DFT results

yttrium hexaboride (Pm3̄m, #221), neutral B self-interstitial, 28-atom cell / r2SCAN / density of states within about 0.4 eV of the Fermi level 0.091 states/eV per atom
ordered Hf₀.₂Zr₀.₈ (P6̄m2, #187) / r2SCAN / lattice constant a 3.236 Å / lattice constant c 25.66 Å
(112̄0) InGaAlP₃ surface (P3m1, #156), 4.0 Å film / HSE06@PBE / calculated band gap 2.7 eV
(010) PtCuSn₂ surface (Pnnm, #58), 3.5 Å film / PET-OMat-S (machine-learned potential) / surface energy 0.8 J/m2
CaCu₅ (P6/mmm, #191), neutral Cu vacancy defect (8-fold site), 36-atom cell, Ca-rich / LDA (remark: doubtful: it includes the strain energy of another functional's geometry) / formation energy 1.2 eV
WMoN2 (P3m1) / LDA / density of states within about 0.4 eV of the Fermi level 0.412 states/eV per atom
BaCaTi2O6 (P4/mmm) / MACE-MPA-0 (machine-learned potential) / volume 12 Å³/atom
(110) zincblende gallium nitride surface, 8.0 Å film / PBE0@PBE / ionization potential 7.0 eV [observed: GaN (P63mc): ionisation energy 7.5 eV (p-type; sum of electron affinity and band gap)]